Calculated properties

r2SCAN+rVV10 predicts that a NaBr(100)/Cu₂HgSiTe₄(001) junction has a work of interfacial separation of 0.308 J m-2, a shortest nearest-neighbour distance across the interface of 2.62 Å and an interface dipole barrier of -0.661 eV.
r2SCAN+rVV10 gives a SrF₂(111)/BaSnO₃(100) junction, coincidence cell 3 a work of interfacial separation of 0.747 J m-2, a shortest nearest-neighbour distance across the interface of 2.10 Å and an interface dipole barrier of -0.291 eV.
r2SCAN+rVV10 gives a CaCrO₄(100)/hexagonal CdSe(101̄0) junction a work of interfacial separation of 0.302 J m-2, a shortest nearest-neighbour distance across the interface of 2.36 Å and an interface dipole barrier of -0.167 eV.
r2SCAN meta-GGA predicts that Ca3Be on amorphous HfSiO4 (remark: a learned potential made the glass) has a metal work function after separation from the dielectric of 2.76 eV.